Computed values

Within PET-MAD-S 1.6 (machine-learned potential), tetragonal AgBGeS4 in I-4, No. 82 is found to have an arithmetic mean of the Voigt and Reuss shear moduli of 25.31 GPa, a polycrystalline Young's modulus (Hill) of 65.67 GPa, a single-crystal elastic constant C11 of 83.20 GPa, a single-crystal elastic constant C12 of 31.92 GPa, a single-crystal elastic constant C13 of 45.39 GPa and a single-crystal elastic constant C33 of 74.83 GPa.